Calculated properties

compound	symmetry	case	theory	remark	result
CH₃CH* dissociation to CH₃C* + H* over Si-terminated TiSi(210) (lattice constants b < c < a)	-	-	rev-vdW-DF2	-	C-H bond length in the transition state (breaking bond) 1.65 Å; transition-state imaginary-mode wavenumber with immobile slab atoms, sign dropped 1011 1/cm; Q_ads^TS (Bader, net) -1.38 e; ZPE(TS) − ZPE(reactant state) -0.15 eV
Mo (110), bare	-	MoCl5 adsorbed on a full inhibitor layer of C6H6 (bound by C6H6 → C6H5* + ½ H2; 2.6 per nm²), less one molecule per cell,, surface cell area 1.54 nm²	r2SCAN+rVV10	-	closest approach of the molecule's Cl to any surface Mo atom 2.45 Å; d_min(Mo_mol–Mo_surf) 2.60 Å; precursor Mo height above the top non-hydrogen atom of the undisturbed layer -0.2 Å; net Bader charge of the adsorbed molecule -1.89 e
non-crystalline In-Ga oxide of metal composition In:Ga = 1:5	-	17 O atoms (those within 4 Å of the defect) at an O vacancy holding two H (charge 0; as two H on metals; the missing O was bonded to 1 In and 3 Ga; nearest metals Ga at 2.1 Å, Ga at 2.1 Å, In at 2.3 Å, Ga at 2.8 Å and In at 3.5 Å)	r2SCAN meta-GGA	not checked against measurements; a learned potential made the glass	average initial-state O 1s core-level binding energy shift relative to the same atoms in the defect-free structure -0.12 eV
m-HfO₂	-	F_O-Hᵢ pair, O site with Hf coordination number 3 and average bond distance 2.08 Å, supercell moment 1 μB for charge -1, 0 μB for charge -2, metastable atomic arrangement for charge -2	HSE06 hybrid DFT	one charge is never the lowest (negative U); one charge would lose its carrier to a band	configuration-coordinate difference ΔQ between the q = -1 and q = -2 equilibrium geometries 2.31 amu^½ Å; largest atomic displacement between the -1 and -2 charge states 0.15 Å
HfSiO4	I41/amd	Ge on Hf's site, charge -1, spin 1/2, about C2v symmetry, nucleus: Si with 4 O at 1.62 to 1.63 Å, 3.7 Å from the atom with the most spin, mean of 2 alike	r2SCAN on HSE06 geometries	this charge is never the stable one; the isotropic part lacks core polarization	Fermi-contact hyperfine coupling a for silicon-29 -13.5 MHz; anisotropic ²⁹Si hyperfine constant b (A∥ = a + 2b) -1.56 MHz
gaseous LiCl⁺	-	doublet, cation of: lithium chloride	ωB97X-D3(BJ)	-	Hirshfeld charge on Li 0.78 e; Hirshfeld charge on Cl 0.22 e; Hirshfeld spin on Li 0.02; Hirshfeld spin on Cl 0.98
fragmentation of BCl into boron and chlorine atoms in the vapor phase	-	-	PBE0-D3(BJ)//ωB97X-D3(BJ)	not checked against measurements	bond dissociation energy (BDE) at 0 K 5.25 eV
bare W(110)	-	(cyclopentadienyl)tris(dimethylamido)hafnium adsorbed on a full inhibitor layer of methanesulfonic acid (bound by MeSO3H → CH3SO3* + ½ H2; 6.1 per nm²), 1.48 nm² cell, gas at 10 Pa	transition-state theory on optB88-vdW//r2SCAN+rVV10	not checked against measurements; with estimated vibrations	log10 of the equilibrium fractional coverage of the molecular (non-dissociated) precursor state at 250 °C, ignoring its reactions -6.3
Si₂ON₂	Cmc2₁	Au_Si center, growth conditions chosen to minimise the dopant's formation energy, chemical potentials of 0 eV (Au) and -1.69 eV (Si) referenced to the elements	r2SCAN with HSE06 band edges	not converged with the cell's size; an unsure finite-size correction; not checked against measurements	formation energy (charge -3, Fermi level at VBM) 18.92 eV; formation energy (charge -4, Fermi level at VBM) 25.40 eV
breaking of the Ge-O bond in a cluster model of SiGe, GeH₂(SiH₃)-OH, on reaction with HF in the aqueous phase	-	associative attack at 1 molar etchant, with 3 more water molecules included explicitly	ωB97M-V/SMD//B3LYP-D4	this method missed its lab check; no saddle was found, so a constrained structure stands in for it	second-step (Ge–O bond scission) transition-state electronic energy relative to the reactants at infinite separation -36.1 kJ mol⁻¹
aqueous oxidation of the Si-H bond of Si(SiH3)(PH2)(OH)-H (a cluster model of silicon with phosphorus) by peracetic acid	-	3 more waters included explicitly, 1 mol dm⁻³ etchant, oxidation proceeds stepwise	ωB97M-V/SMD//B3LYP-D4	this method missed its lab check	gas-phase electronic energy component of the Gibbs free energy of activation at 25 °C 54.5 kJ mol⁻¹; implicit solvation term in ΔG‡ (25 °C) 5.6 kJ mol⁻¹; ΔZPVE term in ΔG‡ (25 °C) 1.7 kJ mol⁻¹; thermal enthalpy contribution to ΔG‡ at 25 °C -1.7 kJ mol⁻¹; entropic contribution (−TΔS‡) to the Gibbs free energy of activation at 25 °C 57.3 kJ mol⁻¹
β-Ga₂O₃	-	Cᵢ center, total spin moment of 1 μB in the +3 charge state and 0 μB in the +2 charge state, with a metastable structure in the +2 charge state	r2SCAN meta-GGA	one charge is never the lowest (negative U); one vibration describes it poorly; from an extrapolated curve; such values missed their lab check	Huang–Rhys factor S for relaxation in charge state +2 from the geometry of charge state +3 43
amorphous InGaZnO4 (cooled at 3 K/ps)	-	In atom (bonded to 6 O at 2.09 to 2.63 Å), defect-free, quenched sample 8	LAK on r2SCAN geometries	such values missed their lab check, which had only other elements; a learned potential made the glass	¹¹⁵In quadrupolar coupling constant C_Q -240 MHz
the aqueous cleavage of the Si-N bond of Si(NH2)2F-NHSiH3 (a cluster model of silicon nitride) by H2PO4⁻	-	3 further explicit waters, etchant at 1 mol/L, associative path	LC-ωPBE-D3(BJ)/SMD//B3LYP-D4	this method missed its lab check; the change with temperature is unreliable; probably overstates the barrier, as another protonated group would leave first; rough, as its top isn't a saddle; ωB97M-V's Si-N barriers are far below those from measured etch rates	log10 of the reaction rate per bond in 1/s from the Eyring equation at 80 °C with 1 M etchant 4.9; log10 of the reaction rate per bond in 1/s from the Eyring equation at 160 °C with 1 M etchant 6.7
bare NiO(100)	-	reaction NiCl2(NMe3)* + NMe3(g) → NiCl2(NMe3)2* at a top Ni atom (originally bonded to 5 O), 1.38 nm² cell	HSE06-D3(BJ)//r2SCAN+rVV10	not checked against measurements	ΔE_uptake of the ligand -0.30 eV
zincblende AlAs	-	Feᵢ center, neutral defect with 2 unpaired electrons, concentration 1 × 10²⁰ cm⁻³	r2SCAN + T-matrix and Boltzmann transport	this method missed its lab check; leaves out scattering by the defect's spin or reorientation	average phonon-defect scattering rate at 0.5 THz 0.013 ns⁻¹; average phonon-defect scattering rate at 1 THz 0.25 ns⁻¹; average phonon-defect scattering rate at 1.5 THz 1.7 ns⁻¹; average phonon-defect scattering rate at 2 THz 8.3 ns⁻¹; average phonon-defect scattering rate at 3 THz 34 ns⁻¹; average phonon-defect scattering rate at 4 THz 47 ns⁻¹
layered hexagonal (held flat) GaN with Sc on 16.7% of the cation sites, with the dopants filling whole columns along c	-	stress-free, Ga40Sc8N48 cell	GGA-PBEsol	not checked against measurements	ΔE relative to wurtzite 322.1 meV per formula unit
otherwise H-covered Si(001)-2×1	-	reaction SiHCl3(g) → SiHCl2* + Cl* (dissociative adsorption; SiHCl2 goes to the As atom and Cl to the Si atom) at the two atoms of one dimer (bare Si and bare As), 2.36 nm² cell	HSE06-D3(BJ)//r2SCAN+rVV10	not checked against measurements; its electronic state is in doubt	overall reaction energy, from the separated reactants to the product -0.63 eV
reaction In(SiH₃)₃(g) + e⁻ → In(SiH₃)₂⁻(g) + SiH₃(g)	-	-	B2GP-PLYP-D3(BJ)//ωB97X-D3(BJ)	not checked against measurements	thermochemical threshold at 0 K 0.64 eV
Ge₄Se₃S	P1̄	Al_Ge center, ordered alloy, 2i site coordinated by 1 S and 2 Se, mean distance 2.53 Å	DD-RSH-CAM	-	shortest Al–S bond length, q = +1 2.27 Å; Al off-site displacement, q = +1 0.73 Å; shortest Al–S bond length, q = 0 2.33 Å; Al off-site displacement, q = 0 0.23 Å; shortest Al–S bond length, q = -1 2.38 Å; Al off-site displacement, q = -1 0.11 Å
a-In–Ga–Zn–O with cation ratio In:Ga:Zn = 2:3:1	-	O atom (bonded to 2 Ga and 1 Zn; 2.80 Å from the defect) at an O vacancy holding one H (charge -1; as H on metal; the missing O was bonded to 1 In and 2 Ga; nearest metals Ga at 2.0 Å, In at 2.1 Å, Ga at 2.2 Å, Ga at 2.6 Å and Ga at 3.4 Å)	LAK on r2SCAN geometries	such values missed their lab check; a learned potential made the glass; it may ionize in a larger cell; metals trap two of the electrons, and in HSE06 such forms are almost never as stable as charge +1	electric quadrupole coupling constant C_Q of the O-17 nucleus 4.95 MHz
reaction Ru(CH3)Cp(CO)2* → RuCp(CO)2* + CH3* on Ru(0001)	-	-	RPBE//rev-vdW-DF2	it probably has a faster way to split	activation energy from the adsorbed reactant 0.43 eV; apparent activation barrier, referenced to the gas-phase reactant 0.02 eV
single Cu adatom at a close-packed step on Cu(100) with 50% Ti in the edge row, at every other site	-	-	transition-state theory on r2SCAN+rVV10 with PBEsol's prefactor	this method missed its lab check on barriers; the added element's arrangement is assumed; the prefactor is assumed, and may be tenfold off	exchange rate per path for step descent at 25 °C 5.1e+07 s⁻¹; exchange rate per path for step descent at 100 °C 4.8e+08 s⁻¹; exchange rate per path for step descent at 250 °C 6.3e+09 s⁻¹; exchange rate per path for step descent at 400 °C 2.6e+10 s⁻¹
gaseous MoOI2⁻	-	doublet, anion of: diiodooxomolybdenum	B2GP-PLYP-D3(BJ)//ωB97X-D3(BJ)	-	relative electronic energy of the quartet state (doublet = 0) 0.28 eV